Formula; System; Method; Remark; Result
O segregated to the coincidence interface between W(001) and TiN(001); areal solute density 1/0.80 nm⁻², commensurate 8:9 surface cells, θ = 45°, ε(TiN) = -0.2%, -0.2%; r²SCAN; "not checked against measurements; an idealized interface, with no sites tried inside the TiN"; free-surface segregation energy from an interstitial site in bulk W (negative if bound), solute on the TiN fracture surface -3.99 eV
O-doped Σ7 (321)[-111] symmetric tilt grain boundary in bcc W; 1 solute atom per 0.94 nm²; r²SCAN; not checked against measurements; free-surface segregation energy of an interstitial solute in bulk tungsten (W), solute at its post-cleavage position without relocation (negative if favourable) -5.51 eV